Computed values

triclinic C10H18Br2N4S2Sn [P-1, no. 2], at 6 GPa / vdW-DF2 / theoretical minimum direct band gap: 3.418 eV
Sc4CoCu3 [P4/mmm] / HSE06 / theoretical band-gap energy: 0.00 eV